Computed values

## amorphous Sb50Ge20S30
r²SCAN+rVV10 results
remark: a learned potential made the glass
mass density ρm: 4.961 g/cm3
elastic modulus (E): 30.2 GPa
mean coordination: 2.97
average bond length: 2.627 Å
ΔEf: -0.0341 eV per atom

## amorphous Si67B19Al8Ca6 oxide
DFT (r2SCAN) results
remark: a learned potential made the glass
DC dielectric constant: 4.53

## glassy Ca70Ti25La5 (at.%)
DFT (r2SCAN) results
remark: a learned potential made the glass
mass density ρm: 2.136 g/cm3
mean coordination: 12.2
average bond length: 3.688 Å
ΔEf: 0.192 eV per atom

## Ge40As25Se35 glass (at.%)
r²SCAN with HSE06's shift results
remark: a learned potential made the glass; this method failed a lab check: Tauc gap, between like materials
calculated optical band gap Eg from the Tauc plot: 0.722 eV

## Ge10Sb50Te40 glass (at.%)
r²SCAN with HSE06's shift results
remark: a learned potential made the glass
n(1550 nm): 5.568

## amorphous Si57B31Al12 oxynitride with 57% N
DFT (r2SCAN) results
remark: a learned potential made the glass
DC dielectric constant: 6.24

## (ZnO)0.603(Ga2O3)0.117(WO3)0.223(SnO2)0.056 glass
DFT (r2SCAN) results
remark: a learned potential made the glass
DC dielectric constant: 12.1

## Ga13Ge19S68 glass (at.%)
r²SCAN+D3 results
remark: a learned potential made the glass
formation energy E_f: -0.348 eV per atom

## (SiO2)0.446(MgO)0.411(Al2O3)0.114(Y2O3)0.029 glass
hybrid DFT (HSE06) results
remark: a learned potential made the glass
calculated band gap Eg including band-tail states: 5.40 eV

## glassy Cu55Zr31La14 (at.%)
DFT (r2SCAN) results
remark: a learned potential made the glass
mass density ρm: 7.304 g/cm3
mean coordination: 11.7
average bond length: 2.949 Å
ΔEf: -0.0406 eV per atom

## H48Si24C17N11 glass (mass density 2.296 g cm⁻³)
DFT (r2SCAN) results
remark: a learned potential made the glass
DC dielectric constant: 6.64

## (TiO2)0.947(Al2O3)0.053 glass
DFT (r2SCAN) results
remark: a learned potential made the glass
DC dielectric constant: 27.0

## (Ta2O5)0.433(HfO2)0.425(Al2O3)0.142 glass
r²SCAN with HSE06's shift results
remark: a learned potential made the glass
calculated optical band gap Eg from the Tauc plot: 4.88 eV
n(633 nm): 2.027

## amorphous Ta63Bi25W7Zr5 oxide
r²SCAN with HSE06's shift results
remark: a learned potential made the glass
calculated optical band gap Eg from the Tauc plot: 4.14 eV
n(633 nm): 2.169

## glassy Co72Fe8Nb8B12 (at.%)
DFT (r2SCAN) results
remark: a learned potential made the glass
mass density ρm: 8.477 g/cm3
mean coordination: 12.3
average bond length: 2.495 Å
ΔEf: 0.0413 eV per atom

## glassy La44Ca30Ti26 (at.%)
DFT (r2SCAN) results
remark: a learned potential made the glass
mass density ρm: 4.217 g/cm3
mean coordination: 12.0
average bond length: 3.591 Å
ΔEf: 0.211 eV per atom

## amorphous Zr75La25 oxide
DFT (r2SCAN) results
remark: a learned potential made the glass
DC dielectric constant: 22.9

## Sn14Ge50Sb5S31 glass (at.%)
r²SCAN+rVV10 results
remark: a learned potential made the glass
mass density ρm: 4.718 g/cm3
elastic modulus (E): 51.0 GPa
mean coordination: 3.34
average bond length: 2.518 Å
ΔEf: -0.0838 eV per atom

## Hf0.84Lu0.16O0.768N0.768 glass
r²SCAN with HSE06's shift results
remark: a learned potential made the glass
calculated optical band gap Eg from the Tauc plot: 3.06 eV
n(633 nm): 2.489

## (Ta2O5)0.905(SiO2)0.095 glass
r²SCAN with HSE06's shift results
remark: a learned potential made the glass
calculated optical band gap Eg from the Tauc plot: 4.76 eV
n(633 nm): 2.068

## amorphous Si64H30N6 at 2.162 g/cm³
DFT (r2SCAN) results
remark: a learned potential made the glass
DC dielectric constant: 12.3

## (SiO2)0.684(B2O3)0.184(K2O)0.132 glass
r²SCAN+rVV10 results
remark: a learned potential made the glass
mass density ρm: 2.179 g/cm3
elastic modulus (E): 40.4 GPa
mean cation coordination number: 4.30
average bond length: 1.962 Å
ΔEf: -2.77 eV per atom

## Si0.84Al0.16O0.608N0.875 glass
r²SCAN+rVV10 results
remark: a learned potential made the glass
mass density ρm: 2.918 g/cm3
elastic modulus (E): 197 GPa
mean cation coordination number: 4.03
average bond length: 1.727 Å
ΔEf: -1.80 eV per atom

## (TiO2)0.534(PbO)0.419(Nb2O5)0.047 glass
DFT (r2SCAN) results
remark: a learned potential made the glass
DC dielectric constant: 26.5

## Ga26Ge12Se62 glass (at.%)
r²SCAN+rVV10 results
remark: a learned potential made the glass
mass density ρm: 4.550 g/cm3
elastic modulus (E): 26.9 GPa
mean coordination: 3.00
average bond length: 2.422 Å
ΔEf: -0.447 eV per atom

## Ag15Ge19S66 glass (at.%)
DFT (r2SCAN) results
remark: a learned potential made the glass
DC dielectric constant: 9.05

## Ge34Te44Se22 glass (at.%)
DFT (r2SCAN) results
remark: a learned potential made the glass
DC dielectric constant: 18.1

## Al0.57Si0.43O1.083N0.421 glass
r²SCAN with HSE06's shift results
remark: a learned potential made the glass
calculated optical band gap Eg from the Tauc plot: 5.32 eV
n(633 nm): 1.743

## amorphous Sb26Ge24Si18Te32
r²SCAN with HSE06's shift results
remark: a learned potential made the glass
n(1550 nm): 4.523

## Mg0.5Si0.5O1.167N0.222 glass
DFT (r2SCAN) results
remark: a learned potential made the glass
calculated band gap Eg including band-tail states: 3.27 eV

## amorphous Al63Mg29Ta8 oxide
hybrid DFT (HSE06) results
remark: a learned potential made the glass
calculated band gap Eg including band-tail states: 4.99 eV

## amorphous As5Se45S40Te10
r²SCAN+rVV10 results
remark: a learned potential made the glass
mass density ρm: 3.631 g/cm3
elastic modulus (E): 12.4 GPa
mean coordination: 2.09
average bond length: 2.312 Å
ΔEf: 0.0953 eV per atom